Computed values

1. Hf₆CrBi₂ (space group #189): r2SCAN number of 5d electrons per hafnium atom in filled states 3.1, occupied Hf 5d band centre relative to EF -1.87 eV, number of 3d electrons per chromium atom in filled states 5.1, occupied Cr 3d band centre relative to EF -2.01 eV, number of 6s electrons per bismuth atom in filled states 1.5, occupied Bi 6s band centre relative to EF -12.10 eV
2. zinc pyroarsenate (Zn₂As₂O₇) (space group #12): r2SCAN number of 3d electrons per zinc atom in filled states 9.9, mean energy of the filled zinc 3d states measured from the valence band edge -4.06 eV, number of 4s electrons per arsenic atom in filled states 0.5, mean energy of the filled arsenic 4s states measured from the valence band edge -9.19 eV, number of 4p electrons per arsenic atom in filled states 1.2, mean energy of the filled arsenic 4p states measured from the valence band edge -5.34 eV